Calculated properties

r2SCAN+rVV10 run on bare Ru(0001) surface, surface Ru atom (bonded to 9 Ru, and to Cl of the adsorbate; level with the adsorbate-free surface's top heavy atom; one of 2 alike) beside intact adsorbed HfCl4, surface coverage 0.99 nm⁻² finished: shortest Ru-Ru bond distance = 2.61 Å, length of the longest ruthenium–ruthenium bond = 2.74 Å, surface–adsorbate Ru–Cl bond length = 2.46 Å